Computed values

DFT-r2SCAN predicts that CaY5Ru4 (P4/mmm) has a plasma energy ħω_p of 4.32 eV, a v_F,rms of 5.39 ×10⁵ m/s, a ρλ of 15.2 ×10⁻¹⁶ Ω m², a minimum plasma frequency of 4.13 eV, a Drude plasma energy (maximum over directions) of 4.41 eV and a best-axis ρλ of 14.2 ×10⁻¹⁶ Ω m².
DFT-r2SCAN gives tetragonal Ni15Al4Ge (nickel aluminum germanide) (P4/mmm, #123) a plasma energy ħω_p of 3.19 eV, a v_F,rms of 2.73 ×10⁵ m/s, a ρλ of 15.8 ×10⁻¹⁶ Ω m², a minimum plasma frequency of 2.64 eV, a Drude plasma energy (maximum over directions) of 3.43 eV and a best-axis ρλ of 13.9 ×10⁻¹⁶ Ω m².
DFT-r2SCAN gives tetragonal W5As4 (tungsten arsenide) (I4/m, #87) a plasma energy ħω_p of 3.74 eV, a v_F,rms of 5.18 ×10⁵ m/s, a ρλ of 18.8 ×10⁻¹⁶ Ω m², a minimum plasma frequency of 2.59 eV, a Drude plasma energy (maximum over directions) of 5.34 eV and a best-axis ρλ of 9.12 ×10⁻¹⁶ Ω m².
DFT-r2SCAN predicts that orthorhombic Ca2Au5Ge3 (calcium gold germanide) (Ibam, #72) has a plasma energy ħω_p of 3.53 eV, a v_F,rms of 5.37 ×10⁵ m/s, a ρλ of 22.5 ×10⁻¹⁶ Ω m², a minimum plasma frequency of 3.05 eV, a Drude plasma energy (maximum over directions) of 3.88 eV and a best-axis ρλ of 18.7 ×10⁻¹⁶ Ω m².